First-principles data

DFT-r2SCAN predicts that Sr2Zn4Ga3Si (space group P-4m2) has a Zn–Ga nearest-neighbor distance of 2.54 angstrom, a Zn–Si nearest-neighbor distance of 2.57 angstrom and a Sr–Zn nearest-neighbor distance of 3.29 angstrom.

r²SCAN+rVV10 gives Cs2(OH)Br (space group P2_1/m) an electron band mass of 0.39 m0.